Calculated properties

Crystal	Space group	System	Theory	Remark	Result
tantalum disilicide	P6$_{2}$22, no. 180	Ag impurity, Δμ$_{i}$ ≤ 0 and vacancy E$_{f}$ ≥ 0 as the only bounds on the rich limits, no limits from other compounds	r2SCAN	this method missed its lab check	activation energy for Si-vacancy-mediated diffusion at equilibrium under Ta-rich conditions, referenced to the most stable site 2.22 eV; activation energy for Si-vacancy-mediated diffusion at equilibrium under Si-rich conditions, referenced to the most stable site 2.91 eV
cobalt disilicide	Fm-3m, no. 225	Na impurity, Δμ$_{i}$ ≤ 0 and vacancy E$_{f}$ ≥ 0 as the only bounds on the rich limits, no limits from other compounds	optB86b-vdW on r2SCAN geometries	the same calculation in r2SCAN missed its lab check; this route is in doubt	activation energy for Si-vacancy-mediated diffusion at equilibrium under Co-rich conditions, referenced to the most stable site 2.28 eV; activation energy for Si-vacancy-mediated diffusion at equilibrium under Si-rich conditions, referenced to the most stable site 3.29 eV
titanium disilicide	Fddd, no. 70	Pt impurity, Δμ$_{i}$ ≤ 0 and vacancy E$_{f}$ ≥ 0 as the only bounds on the rich limits, no limits from other compounds	RPBE on r2SCAN geometries	the same calculation in r2SCAN missed its lab check; this route is in doubt	activation energy for Si-vacancy-mediated diffusion at equilibrium under Ti-rich conditions, referenced to the most stable site 1.80 eV; activation energy for Si-vacancy-mediated diffusion at equilibrium under Si-rich conditions, referenced to the most stable site 3.56 eV
molybdenum disilicide	I4/mmm, no. 139	Na impurity, Δμ$_{i}$ ≤ 0 and vacancy E$_{f}$ ≥ 0 as the only bounds on the rich limits, no limits from other compounds	r2SCAN	this method missed its lab check; may not be converged with the cell's size; this route is in doubt	activation energy for Si-vacancy-mediated diffusion at equilibrium under Mo-rich conditions, referenced to the most stable site 2.77 eV; activation energy for Si-vacancy-mediated diffusion at equilibrium under Si-rich conditions, referenced to the most stable site 3.47 eV
NiSi	Pnma	dissolved Zn, rich limits set by the pure elements or spontaneous vacancies, ignoring other compounds	RPBE on r2SCAN geometries	the same calculation in r2SCAN missed its lab check	activation energy for Si-vacancy-mediated diffusion at equilibrium under Ni-rich conditions, referenced to the most stable site 1.94 eV; activation energy for Si-vacancy-mediated diffusion at equilibrium under Si-rich conditions, referenced to the most stable site 2.86 eV
WSi2	I4/mmm	dissolved Li, rich limits set by the pure elements or spontaneous vacancies, ignoring other compounds	optB86b-vdW on r2SCAN geometries	the same calculation in r2SCAN missed its lab check; may not be converged with the cell's size; this route is in doubt	activation energy for Si-vacancy-mediated diffusion at equilibrium under W-rich conditions, referenced to the most stable site 2.27 eV; activation energy for Si-vacancy-mediated diffusion at equilibrium under Si-rich conditions, referenced to the most stable site 2.73 eV